According to r2SCAN, Rb2PdF6 (P63mc) has a centroid of the Rb-projected phonon DOS of 80 cm⁻¹, a centroid of the Pd-projected phonon DOS of 273 cm⁻¹ and a centroid of the F-projected phonon DOS of 297 cm⁻¹.

At the r2SCAN level, Mg2AlCr3S8 (R-3m) shows a centroid of the Mg-projected phonon DOS of 268 cm⁻¹, a centroid of the Al-projected phonon DOS of 278 cm⁻¹, a centroid of the Cr-projected phonon DOS of 236 cm⁻¹ and a centroid of the S-projected phonon DOS of 266 cm⁻¹.

At the r2SCAN level, zirconium tungstate (ZrW2O8) (#31) shows a centroid of the Zr-projected phonon DOS of 226 cm⁻¹, a centroid of the W-projected phonon DOS of 202 cm⁻¹ and a centroid of the O-projected phonon DOS of 445 cm⁻¹.

According to r2SCAN+rVV10, indium(II) telluride (InTe) (#187) has a centroid of the In-projected phonon DOS of 113 cm⁻¹ and a centroid of the Te-projected phonon DOS of 100 cm⁻¹.

According to r2SCAN, CsCl-type caesium auride (#221) has a centroid of the Cs-projected phonon DOS of 53 cm⁻¹ and a centroid of the Au-projected phonon DOS of 35 cm⁻¹.

According to r2SCAN, WFeSi (#216) has a ⟨ω_ph⟩ of 273 cm⁻¹, a Θ_D from the first moment of the phonon DOS of 523 K, a largest phonon band gap of 56 cm⁻¹, a zero-point energy (ZPE) of 50.7 meV per atom and a c_v at 298 K of 0.239 kJ/(kg K).

At the r2SCAN+rVV10 level, LiI (P63mc) shows a centroid of the Li-projected phonon DOS of 278 cm⁻¹ and a centroid of the I-projected phonon DOS of 59 cm⁻¹.

According to r2SCAN, Y2CoGa8 (#123) has a centroid of the Y-projected phonon DOS of 168 cm⁻¹, a centroid of the Co-projected phonon DOS of 203 cm⁻¹ and a centroid of the Ga-projected phonon DOS of 134 cm⁻¹.